First-principles data

KYS2 (R-3m), (11-20) surface, 8.1 Å film by HSE06@PBE => electron affinity 1.7 eV